{"formula": "IrAuSn4", "sg": "P4/mmm", "xc": "HISS", "electronic DOS in a window of about ±0.2 eV centered on the Fermi energy [states/eV per atom]": 0.287}